CoCuCr<sub>2</sub>O<sub>8</sub> (C2/m, #12) | MACE-MPA-0 (machine-learned potential) (remark: doubtful: the cell and its end members may not have kept one structure) | mixing energy relative to CuCrO<sub>4</sub> and CoCrO<sub>4</sub> in the Cmcm structure 0.694 meV per atom